crystal	space group	theory	mean Bader charge (C) [e]	mean Bader charge (H) [e]	mean Bader charge (O) [e]	mean Bader charge (S) [e]	mean Bader charge (Cl) [e]
C18H17ClO2S	P-1	r2SCAN+rVV10	0.03	0.05	-1.25	1.38	-0.26